DFT results

Task: estimate the HSE06-D3(BJ)//r2SCAN+rVV10 with a ωB97M-V cluster correction result for the reaction O-H* + Si(OMe)4 + MeNH2 → O-Si(OMe)3* + MeOH + MeNH2 (first ligand exchange) on α-cristobalite SiO$_2$(101) with a single-silanol density of 4.9 nm⁻² (1.63 nm² cell) (remark: not checked against measurements).
Answer: energy of co-adsorbing both molecules before reaction, negative if bound -1.86 eV, ΔE from infinitely separated reactants to infinitely separated products -0.81 eV, net energy change for adsorption plus surface reaction, starting from separated reactants and excluding product desorption -2.22 eV and desorption energy of the two gas-phase products 1.42 eV

Q: What does rev-vdW-DF2//r2SCAN+rVV10 give for the etch step (*N)3SiF + HF(g) + HF(g) → (*N)2SiF2 + *NH + HF(g) (HF breaking the Si-N back bond, with a second HF as the proton's relay) on β-Si$_3$N$_4$(10$\bar{1}$0) (NH$_2$: 4.5 nm⁻², NH: 4.5 nm⁻²) (1.32 nm² cell) (remark: not checked against measurements)?
A: The energy change on co-adsorbing the two unreacted molecules (negative means bound) is -0.96 eV, the relative energy of the separated products (separated reactants = 0) is -0.37 eV and the E(separated products) − E(separated reactants) at the best site found is -0.61 eV.